NbNi3 (Pmmn), -1.2% biaxial strain in the (010) plane / r²SCAN / longest center-to-vertex distance in the Ni coordination polyhedron 2.667 Å / ε⊥ (normal to the (010) plane) 1.001 %
Ni3B (Pnma), at 3 GPa / r²SCAN / longest center-to-vertex distance in the Ni coordination polyhedron 2.023 Å / volume change -1.166 %
Sn8AuNi (No. 21), biaxially strained by +2% in the (001) plane / LDA / longest center-to-vertex distance in the Ni coordination polyhedron 2.692 Å / ε⊥ (normal to the (001) plane) -1.452 %
ZrNiLi2O4 (No. 12), under uniaxial strain of -0.8% in the [010] direction / GGA-PBE / longest center-to-vertex distance in the Ni coordination polyhedron 2.134 Å / mean strain normal to the load axis 0.169 %
Ni2Mn2N (No. 65) / GGA-PBE / longest center-to-vertex distance in the Ni coordination polyhedron 1.931 Å
Ni2PtTiSi4 (No. 6), biaxially strained by +1.6% in the (001) plane / GGA-PBE / longest center-to-vertex distance in the Ni coordination polyhedron 2.707 Å / ε⊥ (normal to the (001) plane) -1.792 %
Ni4SiGe3 (No. 6), biaxially strained by +2% in the (001) plane / r²SCAN / longest center-to-vertex distance in the Ni coordination polyhedron 2.876 Å / ε⊥ (normal to the (001) plane) -2.127 %
CoNiCuSn (P21/m), +1.5% uniaxial strain along [001] / GGA-PBE / longest center-to-vertex distance in the Ni coordination polyhedron 2.923 Å / mean strain normal to the load axis -0.514 %